epsilon-iron monosilicide, point defect Sn_Fe, 6.25% Sn doping; DFT-PBEsol; total spin magnetic moment of the cell: 2 Bohr magnetons; maximum spin magnetic moment on a single atom: 0.358 Bohr magnetons